First-principles data

monoclinic KO3Cl (space group P21/m), (010) surface, 11.2 Å film by r²SCAN => electron affinity (EA) 1.3 eV
GaAl2 (space group I4/mmm, #139) by PBE+D2 => density of states N(E) averaged over approximately E_F ± 0.2 eV 0.420 states/eV per atom